According to HSE06+D3(BJ), Hf2PSe2 in R-3m has a density of states within about 0.4 eV of the Fermi level of 0.237 states/eV per atom.

At the DFT-PBEsol level, a substitutional vanadium impurity at the titanium site in rhombohedral TiCuAl₅ in R3m (1 in 4) shows a density of states within about 0.4 eV of the Fermi level of 0.588 states/eV per atom.

At the hybrid DFT (HSE06) level, Ca2Zn3Ga4Si in P-4m2 shows a density of states within about 0.4 eV of the Fermi level of 0.201 states/eV per atom.

At the DFT (LDA) level, a neutral vacancy on the scandium sublattice (VSc) (next to 1 Cu and 1 Ru) in triclinic Sc₈RuCu₂ in P1̄ (33-atom cell) (remark: doubtful: a label or description may not fit the structure that was computed) shows a density of states within about 0.4 eV of the Fermi level of 0.985 states/eV per atom.

At the hybrid DFT (HSE06) level, a neutral vacancy on the aluminum sublattice (VAl) (site 3 of 3) in tetragonal InAl₅ in P4/mmm (54-atom cell) (remark: doubtful) shows a density of states within about 0.4 eV of the Fermi level of 0.324 states/eV per atom.

According to rev-vdW-DF2, V substituting for Ta (site 1 of 2) in Hf3Ta2NbC6 in P3m1 (1 in 6) has a density of states within about 0.4 eV of the Fermi level of 0.267 states/eV per atom.

At the DFT (r2SCAN) level, Pt substituting for Ni in Ti2Ni in Fd-3m (1 in 8) shows a density of states within about 0.4 eV of the Fermi level of 1.164 states/eV per atom.

According to hybrid DFT (HSE06), Ti substituting for Sn in A15 Mo3Sn in Pm-3n (1 in 8) has a density of states within about 0.4 eV of the Fermi level of 0.454 states/eV per atom.

According to optB88-vdW, a neutral vacancy on the platinum sublattice (VPt) in tetragonal BaPtGa₃ in I4mm (25-atom cell) has a density of states within about 0.4 eV of the Fermi level of 0.479 states/eV per atom.

At the DFT (r2SCAN) level, rhombohedral Hf₄MoC₅ in R3̄m (remark: doubtful: the cell's symmetry or starting geometry may have kept it from a lower structure) shows a density of states within about 0.4 eV of the Fermi level of 0.198 states/eV per atom.

At the DFT-PBEsol level, monoclinic Ta₂Fe₇NiRh₂ in P2₁ (middle pair) shows a density of states within about 0.4 eV of the Fermi level of 1.047 states/eV per atom, a spin polarisation near the Fermi level of -5.76 %, a net spin moment of the cell of 23.76 μB, a largest spin moment on one atom of 1.812 μB and an interaction energy of the pair (negative for attraction) of 0.036 eV.

At the HISS level, tetragonal HfPd₁₂In₃ in P4/mmm shows a density of states within about 0.4 eV of the Fermi level of 0.285 states/eV per atom.

At the DFT-PBEsol level, a neutral Mg-on-Ba antisite in BaSrMg2Si2 in P4mm (24-atom cell) shows a density of states within about 0.4 eV of the Fermi level of 0.198 states/eV per atom.

According to hybrid DFT (HSE06), a substitutional antimony impurity at the tellurium site (SbTe) (site 4 of 5) in monoclinic Hf₂Pt₂Se₃Te₅ in Cm (20% Sb) has a density of states within about 0.4 eV of the Fermi level of 0.180 states/eV per atom.

According to GFN1-xTB (tight binding), a substitutional boron impurity at the sulfur site (BS) (site 3 of 3) in monoclinic platinum sesquisulfide in C2/m (1 in 18) has a density of states within about 0.4 eV of the Fermi level of 0.236 states/eV per atom.

At the BEEF-vdW level, rhombohedral Zr₃TaS₈ in R3̄m shows a density of states within about 0.4 eV of the Fermi level of 0.323 states/eV per atom.

At the rSCAN level, monoclinic Nb₂W₂S₃Se₅ in Pm shows a density of states within about 0.4 eV of the Fermi level of 0.390 states/eV per atom.

According to r²SCAN+SOC, a substitutional zirconium impurity at the gold site (ZrAu) in α-TiAu (1 in 16) has a density of states within about 0.4 eV of the Fermi level of 0.666 states/eV per atom.

At the DFT (LDA) level, a substitutional niobium impurity at the chromium site (NbCr) in A15 trichromium silicide (1 in 24) shows a density of states within about 0.4 eV of the Fermi level of 0.688 states/eV per atom.

At the DFT (LDA) level, a substitutional lead impurity at the bismuth site (PbBi) in trigonal PdSn₆Bi₂ in P31m (1 in 6) shows a density of states within about 0.4 eV of the Fermi level of 0.445 states/eV per atom.

At the rSCAN level, trigonal Hf₈C₃As₂N₃ in P3̄m1 shows a density of states within about 0.4 eV of the Fermi level of 0.233 states/eV per atom.

At the HSEsol level, a neutral Mo-on-W antisite in Ta6WMo in I4/mmm (32-atom cell) shows a density of states within about 0.4 eV of the Fermi level of 0.899 states/eV per atom.

According to HISS, a substitutional carbon impurity at the nitrogen site (C_N) (next to 1 Nb, 3 Ta and 2 V) in orthorhombic Ta₂NbVN₄ in Pmm2 (1 in 16) has a density of states within about 0.4 eV of the Fermi level of 0.171 states/eV per atom.

At the r²SCAN+SOC level, La4SiAs2Se in P2/m (remark: doubtful: the average over energy may be far from the value at the Fermi level itself, and can even change the other way) shows a density of states within about 0.4 eV of the Fermi level of 0.258 states/eV per atom.